clean (111) surface of platinum, surface Pt atom (bonded to 9 Pt, and to C of the adsorbate; 0.1 Å above the adsorbate-free surface's top heavy atom; one of 2 alike) beside the adsorbed product of the step CoCp(CO)2 → Co(C5H5)(CO)* + CO*, adsorbate coverage of 0.94 per nm² | r2SCAN ΔSCF on r2SCAN+rVV10 geometries (remark: its lab check passed, but had no case like this; not fully relaxed in its magnetic state; the product may have lower forms) | BE(Pt 4f7/2) relative to the Fermi edge with single-line experimental calibration 71.56 eV | XPS chemical shift of Pt 4f7/2 from the substrate component 0.50 eV | initial-state component of the Pt 4f7/2 binding energy shift with respect to the substrate line 0.06 eV | core-hole screening contribution to the Pt 4f7/2 BE shift relative to the substrate signal 0.44 eV
clean (110) surface of tantalum, Pt atom (in C8H13Pt; bonded to 3 C, and to 4 Ta of the surface) of reacted Pt(MeCp)Me3 (split into C8H13Pt (on Ta) and CH3 (on Ta)), adsorbate coverage of 0.81 per nm² | RPBE ΔSCF on r2SCAN+rVV10 geometries (remark: its lab check passed, but had no case like this; its calibration, in a metal, may not carry over; other products may be lower; less sure for a transition metal in a compound) | BE(Pt 4f7/2) relative to the Fermi edge with single-line experimental calibration 72.31 eV
bare β-Si3N4(0001), Pt atom (bonded to 5 C, and to N of the surface) of intact adsorbed Pt(MeCp)Me3, coverage 0.67 per nm² | r2SCAN ΔSCF on r2SCAN+rVV10 geometries (remark: its lab check passed, but had no case like this; the surface is metastable, as it has a lower form; partly dissociated, with a bond stretched by over 18%; its calibration, in a metal, may not carry over; at best metastable, as a reacted form is lower; less sure for a transition metal in a compound) | EB(Pt 4f7/2) (adsorbate-free surface E_vac = 0, calibrated to one experimental line) 79.63 eV